Simulation summary

1. RbMg2AsSe in I-4m2, -1% (001) biaxial strain: HSE06 hybrid DFT calculated direct band gap 1.531 eV